Calculated properties

According to DFT (PBE), ordered Cs₀.₅Rb₀.₅CuHfN₂ (I4̄2m) has a mean atomic volume of 20 Å³ per atom. According to rev-vdW-DF2, a 2D sheet of rhombohedral bismuth selenide (N = 2 layers) has a cleavage energy of 0.3 J/m^2. At the PBE+SOC level, a (001) slab of face-centered cubic cadmium (11.3 Å thick) (remark: doubtful) shows an electronic density of states near the Fermi level (within about 0.2 eV) of 0.445 states/eV per atom. According to DFT (PBEsol), a (001) slab of Mg₂O₃Zn (I4/mmm) (19.0 Å thick) has an E_surf of 1.0 J/m^2. According to RPBE, a (001) slab of Cu₂NiSn (Cmcm) (4.3 Å thick) (remark: doubtful) has an electronic density of states near the Fermi level (within about 0.2 eV) of 0.635 states/eV per atom. According to DFT (PBEsol), a (112̄0) slab of ordered Sc₀.₅Ga₀.₂₅Al₀.₂₅N (P3m1) (8.3 Å thick) has an ionisation energy of 4.4 eV. According to DFT (PBEsol), a (110) slab of CoNiRu₂ (Pmmm) (4.2 Å thick) (remark: doubtful) has a net spin moment of 0.2 μ_B/atom. According to DFT (PBE), a (112̄0) slab of CoCuPt (P3m1) (4.0 Å thick) has a WF of 4.8 eV. At the PBE+SOC level, a (001) slab of face-centered cubic gold (4.1 Å thick) shows an electronic density of states near the Fermi level (within about 0.2 eV) of 0.386 states/eV per atom. According to SevenNet-l3i5 (machine-learned potential), Al₂N₄ScY (Cmmm) has a mean atomic volume of 11 Å³ per atom. According to DFT (PBE), AsCeS (P4/nmm) has an a of 3.945 angstrom and a cell parameter along the c axis of 8.457 angstrom. According to DFT (PBE), the neutral V_{W} defect in CHfW (P3m1) (27-atom supercell) has an electronic density of states near the Fermi level (within about 0.4 eV) of 0.480 states/eV per atom. According to DFT (PBEsol), the neutral V_{Sn} defect (site 1 of 2) in O₈PbSn₃ (Cmmm) (24-atom supercell) has a mean radial displacement of the defect's first coordination shell (positive outward) of 0.085 angstrom and a maximum host-atom displacement Δr_max of 0.123 angstrom. According to HSE06 hybrid DFT, a 2D sheet of MoS₂ (molybdenum disulfide) has an E_vac − E_CBM of 4.0 eV. According to DFT (PBE), the Sc_{Ta} defect (site 2 of 2) in C₅Hf₂NbTa₂ (Cm) (1 in every 6 substituted) (remark: doubtful: it relaxed to a cell whose proportions differ from the given one's by over 8%) has an electronic density of states near the Fermi level (within about 0.4 eV) of 0.257 states/eV per atom. At the LDA+U level, the Co_{Mn} defect in H₂MnO₂ (C2/m) (1 in every 6 substituted) shows a calculated ε(lowest unoccupied) − ε(highest occupied) of 1.702 eV.